Simulation summary

Compound & Space group & Case & Functional & Remark & Ballistic conductance per unit width G/W [G₀/nm] & Ballistic conductance per unit cross-sectional area [×10¹⁵ S/m²] & Sharvin conductance per unit area relative to the bulk value & Conductivity relative to bulk at the same constant relaxation time & Fraction of the adsorbate-free film's ballistic conductance along the same lattice direction \\
\hline
MoSi2 & I4/mmm & free-standing 1.13 nm thick (110) film, 5 atomic layers, with 5.6 Cl atoms/nm² adsorbed in an ordered layer on the top face, 300 K, current along [1-10] & RPBE on rescaled r2SCAN geometries & not checked against measurements & 5.43 & 0.368 & 3.18 & 2.07 & 0.959 \\